Computed values

- orthorhombic LiNiN (Pmc2_1, no. 26), double counting: fixed, bands: r2scan, kelvin: 600: r2SCAN+DMFT at 600 K with a fixed double counting magnetic-ion character at the poorer band edge in DMFT, set to 0 if gapless or if a wide band determines the gap 0.00 %